1. TaC (Fm-3m, No. 225), free-standing (100) slab, 0.45 nm thick,, thickness of 2 atomic planes: RPBE on rescaled r2SCAN geometries density of states at the Fermi level 0.394 states/(eV atom)
2. amorphous Co65Mo35, melt-quenched, begun with parallel moments: DFT-PBEsol (remark: a learned potential made the glass) N(E_F) 1.2 states/(eV atom)
3. Cu2Al3 (P-3m1, No. 164), free-standing (0001) slab, 2.99 nm thick,, 30 atomic planes, both surfaces ending in Al 0.95 Å above the adjacent Cu plane as cut: DFT-r2SCAN (remark: magnetic here, unlike the bulk, perhaps spuriously; another spin state competes) density of states at the Fermi level 0.254 states/(eV atom)
4. Ni (Fm-3m, No. 225), free-standing (111) slab, 1 nm thick,, thickness of 5 atomic planes: r2SCAN on rescaled PBEsol geometries density of states at the Fermi level 1.03 states/(eV atom)